When dissociative electron attachment to gas-phase Nb(CF$_3$)Cl$_4$ forming CF$_3$⁻ and NbCl$_4$ is calculated with B2GP-PLYP-D3(BJ)//ωB97X-D3(BJ) (remark: not checked against measurements), the thermochemical threshold E$_{th}$(0 K) is -0.11 eV. When Sr on La's site next to Y on La's site in hexagonal La2O3 in P-3m1 (charge 0, spin 1/2, about C1 symmetry, nucleus: Sr with 7 O at 2.42 to 2.88 Å, part of the defect, 2.72 Å from the atom with the most spin) is calculated with r²SCAN on HSE06 geometries (remark: a lower, rearranged state exists), the electric quadrupole coupling constant of strontium-87 is 54.1 MHz and the ∫(ρ↑ − ρ↓) dV over the atom's Voronoi cell is -0.006 electrons. When the reaction SiH2Cl* → SiH2* + Cl* (further dissociation; following SiH2Cl2 → SiH2Cl* + Cl*; the grafted Si is bonded to one Al of the surface) on uncovered Al(111) surface (surface supercell of 1.10 nm²) is calculated with r²SCAN+rVV10, the ZPE correction to the reaction energy is -0.04 eV. When the aqueous conversion of [ScCl(H2O)5]²⁺ (octahedral, singlet) to [ScCl(H2O)6]²⁺ (pentagonal bipyramidal, singlet) (balanced by liquid water) is calculated with PBE0-D3(BJ)/SMD//B3LYP-D4 with no outer waters (remark: not checked against measurements), the standard-state Gibbs free energy change (25 °C) is 16.1 kJ mol⁻¹. We ran DFT (r2SCAN) on N trapped at a vacancy of V in VSi2 in P6222 (N next to 4 Si) and found that its Bader charge on N is -2.17 e and its QTAIM atomic basin volume of N is 12.2 Å^3. We ran r²SCAN on HSE06 geometries on interstitial Au in wurtzite GaN in P63mc (charge 0, spin 1/2, about C1 symmetry, nucleus: Au with 2 N at 1.99 to 2.04 Å and 5 Ga at 2.29 to 2.69 Å, part of the defect, 2.29 Å from the atom with the most spin) and found that its ∫(ρ↑ − ρ↓) dV over the atom's Voronoi cell is 0.011 electrons. We ran r²SCAN+rVV10//rev-vdW-DF2 on the reaction Ni(tmeda)Cl2* → Ni(CH3N(CH3)CH2CHN(CH3)CH3)Cl2* + H* on Ni/Si-terminated NiSi(010) (axes b < a < c) (tmeda: tetramethylethylenediamine) (remark: this method puts whole depositions too far uphill; may be bound too weakly, as this method favours another spin) and found that its reaction energy for separately adsorbed reactants and products is -0.44 eV. We ran PBE0-D3(BJ)/SMD//B3LYP-D4 with no outer waters on the ligand exchange reaction [Ga(H$_2$O)$_6$]³⁺ + C$_7$H$_5$N$_2$⁻ → [Ga(C$_7$H$_6$N$_2$)(OH)(H$_2$O)$_4$]²⁺ + H$_2$O in water (ligand, in any protonation state: benzimidazole) (remark: the same calculation in ωB97M-V/SMD missed its lab check; the method's mean absolute error on like measurements is 10.0 log units) and found that its log10 of the complex formation constant at 25 °C is 24.4.